DFT results

## wurtzite GaN co-doped with Ca (16.7% of cation sites) and Hf (16.7% of cation sites), zero stress, one Ga32Ca8Hf8N48 special quasirandom structure (SQS)
r2SCAN results
remark: not checked against measurements
electromechanical coupling kt²: 5.9 %

## wurtzite-type Al0.75Sc0.25N with lanthanum substituted on 16.7% of the cation sites, (0001) film, ε_xx = ε_yy = +3%, single SQS cell (Al28Sc12La8N48)
LDA results
remark: the same calculation in r2SCAN+rVV10 missed its lab check
electromechanical coupling kt²: 28.2 %

## wurtzite GaN co-doped with Sr (4.17% of cation sites) and Si (4.17% of cation sites), zero stress, one Ga44Sr2Si2N48 special quasirandom structure (SQS)
LDA results
remark: not checked against measurements
electromechanical coupling kt²: 1.7 %

## wurtzite GaN with La on 8.33% of the cation sites, (0001) film at -2% biaxial strain, one quasi-random Ga44La4N48 cell
r²SCAN+rVV10 results
remark: not checked against measurements
electromechanical coupling kt²: 1.1 %